DFT results

| Crystal | Space group | Case | lab value | Theory | Remark | Result |
|---|---|---|---|---|---|---|
| MoWO6 | - | 2D sheet | - | LDA+U | doubtful | E_vac − E_VBM 8.26 eV |
| hafnium titanate (HfTiO4) | P-421m, no. 113 | -1.6% biaxial strain parallel to (110) | - | PET-OMat-S+D3(BJ) (machine-learned potential) | - | atomic volume 11.2 Å³ per atom |
| NbVO4 | Cmmm, no. 65 | +0.8% biaxial strain parallel to (001) | - | GGA-PBEsol | - | atomic volume 10.9 Å³ per atom |
| SnPbSTe | R3m, no. 160 | - | - | revPBE | - | atomic volume 31.4 Å³ per atom |
| PtTiSi4 | F222, no. 22 | under 20 GPa pressure | - | rev-vdW-DF2 | - | atomic volume 13.0 Å³ per atom |
| NBT (NaBiTi2O6) | R3, no. 146 | uniaxially strained by +0.8% along [0001] | - | r²SCAN | without LO-TO splitting | top zone-centre optical mode 815 cm-1 |
| SnPbC2 | P-4m2, no. 115 | - | - | optB88-vdW | without LO-TO splitting | top zone-centre optical mode 561 cm-1 |
| Ti2CN | C2/m, no. 12 | ordered variant in R-3m | - | GGA-PBE | - | density of states N(E) averaged over approximately EF ± 0.4 eV 0.313 states/eV per atom |
| ZrSSe | - | 2D sheet | - | SCAN | - | E_vac − E_VBM 6.87 eV |
| PdNi | C2/m, no. 12 | - | - | GGA-PBE | - | average distance from the Ni site to its 12 nearest neighbors 2.647 Å |
| yttrium orthoscandate (YScO3) | P63/mmc, no. 194 | - | YScO3 (amorphous): band gap = 6.0 eV (film) | PBE0 | - | theoretical band gap 5.69 eV |
| TaK3O8 | I-42m, no. 121 | +0.75% biaxial strain parallel to (001) | unstrained TaK3O8 (K3CrO8 type, I-42m): a = 6.79, c = 7.9 Å | r²SCAN | - | unit cell dimension a 6.856 Å; length of lattice vector c 7.736 Å; theoretical density 3.892 g/cm^3; avg. NN distance rNN 1.841 Å; shortest K–neighbor distance in the first coordination shell 2.690 Å; distance from potassium to the furthest atom in its first coordination sphere 2.802 Å |